Calculated properties

## CdSn3O4 (Pmm2), at 1.5 GPa
r2SCAN+D3(BJ) results
lattice constant a: 3.728 Å
lattice constant b: 7.657 Å
lattice constant c: 4.555 Å
density: 6.801 g/cm³
mean distance to the nearest neighbour: 2.163 Å
shortest distance from Cd to its first shell of neighbours: 2.219 Å

## ZrNb4N5 (Immm, #71)
PBEsol results
lattice constant a: 3.113 Å
lattice constant b: 4.382 Å
lattice constant c: 15.78 Å
density: 8.223 g/cm³
mean distance to the nearest neighbour: 2.181 Å

## Mo6GaSb (Pm-3, #200)
PBE results
lattice constant a: 5.039 Å
density: 9.956 g/cm³
mean distance to the nearest neighbour: 2.553 Å

## In5P4Sb (R3m, #160), under biaxial strain of -3% in the (0001) plane
PBEsol results
lattice constant a: 4.114 Å
lattice constant c: 53.30 Å
density: 5.226 g/cm³
mean distance to the nearest neighbour: 2.546 Å
shortest distance from P to its first shell of neighbours: 2.517 Å
longest distance from P to its first shell of neighbours: 2.551 Å